First-principles data

| Compound | System | Theory | Remark | Result |
|---|---|---|---|---|
| α-cristobalite SiO2(101) with 4.9 single silanols per nm² | N atom (in C10H18HfNO; bonded to 2 C and Hf) of the adsorbed product of the step O-Hf(C5H5)(NMe2)2* + iPrOH → O-Hf(C5H5)(NMe2)(OiPr)* + HNMe2 (earlier: HfCp(NMe2)3 binds at O-H and loses NMe2 as HNMe2), coverage 0.61 per nm² | HSE06 ΔSCF on r2SCAN+rVV10 geometries | its lab check passed, but had no case like this; the product may have lower forms | N 1s core ionization energy (relative to the vacuum level of the surface with no adsorbate, calibrated using one experimental peak) 403.22 eV |
| silicon (100) surface (2×1) whose dimers each carry one hydrogen atom and one OH group, with all the groups on the same side of the row | N atom (bonded to 3 Si of the surface) of reacted NF3 (split into N (on Si) and 3 × F (on Si)), 0.85 nm⁻² coverage | r2SCAN ΔSCF on r2SCAN+rVV10 geometries | other products may be lower | N 1s core ionization energy (relative to the vacuum level of the surface with no adsorbate, calibrated using one experimental peak) 401.48 eV |
| Ir(111) surface with a 1/4 ML (2×2) oxygen overlayer in fcc hollow sites | N atom (bonded to 2 C and Si) of intact adsorbed SiMe3(NMe2), 0.98 nm⁻² coverage | PBEsol ΔSCF on r2SCAN+rVV10 geometries | its lab check passed, but had no case like this; at best metastable, as a reacted form is lower | BE(N 1s) relative to the Fermi edge with single-line experimental calibration 398.24 eV |
| clean TiN(100) slab | N atom (bonded to 2 H and N, and to Ti of the surface; one of 2 alike) of intact adsorbed N2H4, 0.86 nm⁻² coverage | RPBE ΔSCF on r2SCAN+rVV10 geometries | its lab check passed, but had no case like this | BE(N 1s) relative to the Fermi edge with single-line experimental calibration 401.44 eV; binding energy offset of the nitrogen 1s photoemission peak from the substrate's own peak 4.22 eV |